First-principles data

With HISS, we obtain for the (010) face of Sr₂SiO₄ in Fddd (7.6 Å thin film) (remark: doubtful: it includes the strain energy of another functional's geometry) a surface energy of 1.21 J/m2.
With PBEsol+D3(BJ), we obtain for the (11-20) surface of BeCdSSe in P3m1 (17.1 Å film) (remark: doubtful: it includes the strain energy of another functional's geometry) a surface energy of 0.39 J/m2.
With HSE06, we obtain for the (100) face of Pt₇Sn₃ in C2/m (7.6 Å thin film) (remark: doubtful: it includes the strain energy of another functional's geometry) a surface energy of 1.10 J/m2.
With HISS, we obtain for the (100) surface of Cs2CaI4 in I4/mmm (9.1 Å film) (remark: doubtful: it includes the strain energy of another functional's geometry) a surface energy of 0.12 J/m2.
Calculations on the (100) surface of WTiSiGe3 in C2 (8.4 Å film) with PET-MAD-S 1.6 (machine-learned potential) yield a surface energy of 1.48 J/m2.
Calculations on the (100) face of Ba₂Ca₂SbBiS in I4mm (5.2 Å thin film) with r²SCAN+SOC yield a surface energy of 0.48 J/m2.
With MEAM (force field), we obtain for the (0001) face of Ag₈Cu in P3̄1m (6.9 Å thin film) a surface energy of 0.84 J/m2.
With PBEsol, we obtain for the (100) face of CaAuAl in P4/nmm (6.4 Å thin film) a surface energy of 1.07 J/m2.